Computed values

| Crystal | Space group | System | Functional | Remark | Result |
|---|---|---|---|---|---|
| SiClI3 adsorbed on the (110) facet of Mo3Si with Si as the terminating layer | - | - | RPBE//rev-vdW-DF2 | the same calculation in rev-vdW-DF2 missed its lab check on binding energies; some starts fell apart, so it may be short-lived | harmonic free energy of adsorption at 10 Pa (200 °C) 0.54 eV; harmonic free energy of adsorption at 10 Pa (300 °C) 0.81 eV; harmonic free energy of adsorption at 10 Pa (400 °C) 1.08 eV |
| InGaZnO4 with an amorphous structure | - | Ga atom (neighbours O at 1.86, 1.87, 1.99 and 2.02 Å; H at 1.65 Å; nearest metal Zn at 2.93 Å; 1.65 Å from the defect) at an O vacancy holding one H (charge -1; as H on metal; the missing O was bonded to 3 In and 1 Ga; nearest metals Ga at 2.0 Å, Ga at 2.2 Å, In at 2.3 Å, In at 2.3 Å and In at 2.9 Å) | r2SCAN ΔSCF | not checked against measurements; a learned potential made the glass; metals trap two of the electrons, and in HSE06 such forms are almost never as stable as charge +1; includes a lasting rearrangement of the glass; without the cell's charged background, about 0.2 eV higher per unit of positive charge | core-level Ga 2p binding-energy shift (relative to its element's mean in the defect-free film) -0.34 eV |
| Bi on Te's site in free-standing monolayer 2H-MoTe2 | - | - | rev-vdW-DF2 | - | most stable charge with Fermi level in mid gap -1 e |
| a-InZnO (In:Zn = 1:1) | - | O atom (bonded to 3 In and 1 Zn; 2.95 Å from the defect) at an O vacancy holding two H (charge +2; as one H on metal and a hydroxyl; the missing O was bonded to 4 In; nearest metals In at 2.0 Å, In at 2.1 Å, In at 2.4 Å, In at 2.6 Å and In at 3.5 Å) | HSE06 on r2SCAN geometries | such values missed their lab check; a learned potential made the glass | quadrupole coupling C_Q of ¹⁷O 1.15 MHz |
| the reaction CH3C(O)CC(CH2)O* → CH3C(O)CC(CH)O* + H* on Ir(211) | - | - | harmonic transition-state theory on rev-vdW-DF2 | this method missed its lab check on barriers | log10 of the forward rate constant in s⁻¹ (200 °C) 7.4; log10 of the forward rate constant in s⁻¹ (300 °C) 8.3; log10 of the forward rate constant in s⁻¹ (400 °C) 9.0; log10 of the backward rate constant in s⁻¹ (300 °C, per site at unit coverages) 4.9 |
| the gas-phase reaction RuF4 → RuF3 + F | - | - | r2SCAN+rVV10//PBE0-D3(BJ) | not checked against measurements | reaction enthalpy at 298 K 392.6 kJ/mol |
| slab model of the orthorhombic Pca21 HfO2 (001) surface (free-standing, 12 cation layers) | - | polar axis c, bare, faces named by its polarization as cut | r2SCAN+rVV10 | this method missed its lab check; the film left that phase as it relaxed, and what it became depends on the search; the phase may yet survive in DFT; a lower form may have been missed | change from the bulk in the spacing between cation layers 1 and 2 (counted from the polarization's positive face) 5.4 %; change from the bulk in the spacing between cation layers 2 and 3 (counted from the polarization's positive face) 4.7 %; change from the bulk in the spacing between cation layers 3 and 4 (counted from the polarization's positive face) 4.0 %; change from the bulk in the spacing between cation layers 4 and 5 (counted from the polarization's positive face) 4.2 %; change from the bulk in the spacing between cation layers 5 and 6 (counted from the polarization's positive face) 3.7 %; change from the bulk in the spacing between cation layers 6 and 7 (counted from the polarization's positive face) 3.3 % |
| Zn-doped anatase TiO2 with 1 Zn substituting for Ti and 1 oxygen vacancy per 12 formula units | - | lowest arrangement found, stress-free, space group Cm, the ideal anatase cell's axes a ≤ b | r2SCAN+rVV10 | not checked against measurements | lattice constant a 3.726 Å; lattice constant b 3.805 Å; lattice constant c 9.807 Å; volume per formula unit 34.76 Å³; largest deviation of a cell angle from 90° 0.6 degrees |
| Si(110), with one H on each top Si atom versus amorphous SiO2 with 4.1 OH per nm² | - | initial uptake of SiHCl3 with no inhibitor, precursor at 10 Pa | transition-state theory on rev-vdW-DF2//r2SCAN+rVV10 (no better than guessing on published processes) | this method missed its lab check on sticking probabilities; first steps on ideal surfaces, not a film's selectivity; one patch of a glass that a learned potential made; the limits are for a further step that takes 1 s or no time; the slab has a lower form; this approach missed its lab check on selectivity | lower limit of log10 of the uptake rate on H-terminated Si(110) over that on SiO2 (400 °C) -12.3; lower limit of log10 of the uptake rate on H-terminated Si(110) over that on SiO2 (500 °C) -10.5; lower limit of log10 of the uptake rate on H-terminated Si(110) over that on SiO2 (600 °C) -9.1; upper limit of log10 of the uptake rate on H-terminated Si(110) over that on SiO2 (400 °C) -8.0; upper limit of log10 of the uptake rate on H-terminated Si(110) over that on SiO2 (500 °C) -6.7; upper limit of log10 of the uptake rate on H-terminated Si(110) over that on SiO2 (600 °C) -5.7 |
| intermediate in the aqueous cleavage of the Si-Si bond of SiH-Si under the dimer of a nine-atom cage cut from Si(100) and capped with H (a cluster model of silicon) by HF2⁻ | - | 3 further explicit waters, etchant at 1 mol/L, direct path with no adduct; at this point: with the bond broken and a new group on the center | B3LYP-D4/C-PCM | - | Si-Si distance (bond to the leaving group) 3.775 Å; Si-F distance (new bond) 1.671 Å; angle between the new bond and the bond to the leaving group 171 degrees |
| rearranged F-bearing amorphous SiO2 surface at an adsorbed HF coverage of 0.7 nm⁻² | - | 1.45 nm² cell | HSE06//r2SCAN+rVV10 | a rebuilt layer, which a real surface needn't reach; one patch of a glass that a learned potential made | highest occupied level of the slab's upper half (relative to vacuum) -9.84 eV; lowest unoccupied level of the slab's upper half (relative to vacuum) -2.05 eV |
| SiH2Br⁺ + F + 2e⁻ channel in electron ionization of gaseous SiH2FBr | - | - | r2SCAN-D4//ωB97X-D3(BJ) | not checked against measurements | thermochemical threshold energy at 0 K 14.29 eV |
| reaction HiPr-amd* → iPr-amd* + H* on Ni-terminated δ-Ni2Si(100) (axes b < a < c) | - | HiPr-amd: N,N'-diisopropylacetamidine, iPr-amd: N,N'-diisopropylacetamidinate | RPBE//rev-vdW-DF2 | not checked against measurements | reaction energy (each species adsorbed separately) 0.19 eV |
| diamond cubic elemental silicon | - | substitutional Zn next to O in an interstitial position, charge -1, spin 1/2, about Cs symmetry | DFT-HSE06 | - | net spin on all the O atoms 0.05 electrons; net spin on all the Si atoms 0.81 electrons; net spin on all the Zn atoms 0.14 electrons |
| reaction TiCl3(NH3)(g) → TiCl2(NH3)(g) + Cl(g) | - | - | PBE0-D3(BJ)//ωB97X-D3(BJ) | not checked against measurements | bond dissociation energy at 0 K 4.44 eV |
| pristine Ru(0001) | - | one impact of a neutral 5 eV H atom, incident along the normal, aimed at a point 0.1 Å from the highest Ru atom, on a line that passes 0.10 Å from Ru at the top and 1.48 Å from Ru 2.0 Å below the top, slab at 0 K, depths below the host's highest atom, negative above it | r2SCAN molecular dynamics | one trajectory, not a mean; leaves out the loss to the electrons, which may be larger | kinetic energy of the slab (at 0.3 fs) 0.00 eV; kinetic energy of the slab (at 2.2 fs) 0.00 eV; kinetic energy of the slab (at 3.9 fs) 0.00 eV; kinetic energy of the slab (at 5.8 fs) 0.04 eV; kinetic energy of the slab (at 6.7 fs) 0.16 eV; kinetic energy of the slab (at 8.5 fs) 0.23 eV |
| gas-phase reaction Si(CH3)3(N(CH3)2) + B(OH)(OSiH3)2 → Si(CH3)3(OB(OSiH3)2) + HN(CH3)2 | - | second reactant: a molecular model of boron's hydroxyl; surface modeled: silica | transition-state theory with Eckart tunneling on r2SCAN-D4//ωB97X-D3(BJ) | not checked against measurements; part of the path wasn't followed, so the barrier may be higher | log10 of the rate constant in cm³ molecule⁻¹ s⁻¹ (100 °C, high-pressure limit) -21.6; log10 of the rate constant in cm³ molecule⁻¹ s⁻¹ (200 °C, high-pressure limit) -20.6; log10 of the rate constant in cm³ molecule⁻¹ s⁻¹ (300 °C, high-pressure limit) -19.8; log10 of the rate constant in cm³ molecule⁻¹ s⁻¹ (400 °C, high-pressure limit) -19.3 |
| Pd3Be | Cmcm | r2SCAN structure, axes a < c < b | r2SCAN + Boltzmann transport with a constant mean free path | this method missed its lab check | apparent carrier density from the size of the mean Hall coefficient at 295 K 3.66 ×10²² cm⁻³; Hall mobility at 295 K per nm of mean free path 1.43 cm²/(V s) |
| aqueous-phase reaction C2H2O4 = C2HO4⁻ + H⁺ | - | ligand, in any protonation state: oxalate | ωB97M-V/SMD//B3LYP-D4 with 12 explicit outer waters plus a DLPNO-CCSD(T) correction found without them | the method's mean absolute error on like measurements is 1.0 log units | pKa at 25 °C 1.6 |
| pristine Mo(110) | - | reaction CHO2* → H* + CO2 at a full inhibitor layer of HCOOH (bound by HCOOH → CHO2* + ½ H2; 7.2 per nm²), 1.54 nm² cell | RPBE//r2SCAN+rVV10 | r2SCAN+rVV10 missed its lab check on layers' densities and losses; a higher saddle may lie on the way | activation barrier 1.42 eV |
| aqueous cleavage of the Si-O bond of SiF-O at a corner of the cage Si4O6, whose other corners bear H (a cluster model of SiO2) by HF with H3O⁺ | - | 3 further explicit waters, etchant at 1 mol/L, its parts already together, associative path | ωB97M-V/SMD//B3LYP-D4 | this method missed its lab check | gas-phase electronic part of the Gibbs energy barrier at 25 °C 20.9 kJ/mol; continuum solvation part of the Gibbs energy barrier at 25 °C -35.0 kJ/mol; zero-point part of the Gibbs energy barrier at 25 °C 5.7 kJ/mol; thermal enthalpy part of the Gibbs energy barrier at 25 °C -0.1 kJ/mol; entropic (-TΔS) part of the Gibbs energy barrier at 25 °C 56.1 kJ/mol |
| 2H-MoTe2 (P63/mmc) with Nb on 3.12% of the Mo sites (4.1×10²⁰ cm⁻³) | - | bulk layered crystal, periodic array of neutral dopants, at the undoped r2SCAN+rVV10 lattice, no spin-orbit coupling | LAK on r2SCAN+rVV10 geometries | not checked against measurements; the sampled k-points may miss some valleys | Fermi level below the valence band edge 0.082 eV; Fermi level below the conduction band edge 1.003 eV |
| gas-phase reaction GaMe2(tBu) → GaMe2 + tBu | - | - | a collision-limit estimate on PBE0-D3(BJ) | not checked against measurements | log10 of an upper bound on the high-pressure rate constant in s⁻¹ (200 °C) -8.4; log10 of an upper bound on the high-pressure rate constant in s⁻¹ (300 °C) -3.6; log10 of an upper bound on the high-pressure rate constant in s⁻¹ (400 °C) -0.3 |
| β-trisilicon tetranitride | P6_3/m | Rh-for-Si substitution, net spin 1 μB at charge 0 and 2 μB at charge -1 | DFT-HSE06 | - | mass-weighted displacement ΔQ between the charge states (0/-1) 1.42 amu^½ Å; largest displacement of an atom between the charge states (0/-1) 0.15 Å |